Task: estimate the rev-vdW-DF2//r²SCAN+rVV10 result for a neutral Pb atom on Si's site in clean strained Si(001)-(2×1), ε_∥ = +3.0% (in-plane supercell area 2.51 nm²) (remark: r2SCAN+rVV10 missed its lab check).
Answer: ΔE_seg (L9 → L6), <0 favourable -0.03 eV